Computed values

## Sb on an a-ZrO2 substrate
DFT-r2SCAN results
remark: a learned potential made the glass
Φ_m,vac (separated metal slab): 4.338 eV
unrelaxed work of separation: 0.275 J/m^2